compound; theory; remark; energy of reaction with all species adsorbed separately [eV]
the reaction Ru(C2H5)Cp(CO)2* → Ru(C2H5)Cp(CO)* + CO* on Ru(0001); rev-vdW-DF2; this method puts whole depositions too far uphill; -0.58